First-principles data

amorphous Si3N4 with 4.3 F and 4.3 NH per nm², reaction N-H* + MoCl5 → N-MoCl4* + HCl, 1.16 nm² cell, gas at 10 Pa | transition-state theory on r²SCAN+rVV10 (remark: this method missed its lab check on sticking probabilities; its edge-sharing tetrahedra may be unusually reactive; one patch of a glass that a learned potential made; the slab has a lower form) | log10 of the net rate per site in s⁻¹, ignoring competing reactions (150 °C) 0.8 | log10 of the net rate per site in s⁻¹, ignoring competing reactions (250 °C) 0.5 | log10 of the net rate per site in s⁻¹, ignoring competing reactions (350 °C) 0.3 | log10 of the net rate per site in s⁻¹, ignoring competing reactions (450 °C) 0.2
a-SiO2 slab with 4.1 surface OH per nm², reaction [C2H3O2]* + MoOF4 → F* + [C2H3O2]MoOF3 at a full inhibitor layer of acetic acid (bound by AcOH + OH* → C2H3O2* + H2O; 3.4 per nm²), less one molecule per cell,, 1.45 nm² surface unit cell, gas-phase pressure of 10 Pa | transition-state theory on r²SCAN+rVV10 (remark: not checked against measurements; from a constrained structure, not a true saddle; one patch of a glass that a learned potential made; the slab has a lower form; with estimated vibrations) | log10 of the net rate per site in s⁻¹, ignoring competing reactions (250 °C) 3.9 | log10 of the net rate per site in s⁻¹, ignoring competing reactions (400 °C) 3.0 | log10 of the net rate per site in s⁻¹, ignoring competing reactions (550 °C) 2.4
bare Ru(0001), reaction Ru(EtCp)2 → C14H17Ru* + H* (by C-H scission; Ru(EtCp)2 = bis(ethylcyclopentadienyl)ruthenium) at a full inhibitor layer of C6H6 (bound by C6H6 → C6H6*; 2.5 per nm²), 1.57 nm² cell, gas at 10 Pa | transition-state theory on r²SCAN+rVV10 (remark: not checked against measurements; assumes that the H is carried off; includes a rearrangement of the surface; the inhibitors move aside, over an unknown barrier; with estimated vibrations) | log10 of the net rate per site in s⁻¹, ignoring competing reactions (150 °C) -9.6 | log10 of the net rate per site in s⁻¹, ignoring competing reactions (250 °C) -8.1 | log10 of the net rate per site in s⁻¹, ignoring competing reactions (350 °C) -7.0
W (110), bare, reaction imidazole → N2C3H3* + H* (by N-H scission), 1.13 nm² surface unit cell, gas-phase pressure of 10 Pa | transition-state theory on rev-vdW-DF2//r²SCAN+rVV10 (remark: this method missed its lab check on sticking probabilities; assumes that the H is carried off; with estimated vibrations) | log10 of the net rate per site in s⁻¹, ignoring competing reactions (150 °C) 2.4 | log10 of the net rate per site in s⁻¹, ignoring competing reactions (250 °C) 4.2 | log10 of the net rate per site in s⁻¹, ignoring competing reactions (350 °C) 4.4 | log10 of the net rate per site in s⁻¹, ignoring competing reactions (450 °C) 4.4